With r²SCAN, we obtain for ordered GaSb0.25As0.75 (Cm) an average distance d_avg from As to the 4 nearest atoms of 2.480 angstrom and an average distance d_avg from Sb to the 4 nearest atoms of 2.589 angstrom.